HfO$_{2}$ (amorphous, 6.7 surface OH per nm²), surface Hf atom (bonded to 6 O, and to O of the adsorbate; 3.3 Å below the adsorbate-free surface's top heavy atom) beside intact adsorbed benzaldehyde, 0.84 nm⁻² coverage / r2SCAN+rVV10 (remark: one small patch, and a learned potential made the glass) / length of the shortest hafnium–oxygen bond 2.01 angstrom / largest bonded Hf–O distance 2.28 angstrom / Hf–O bond length to the adsorbate 2.36 angstrom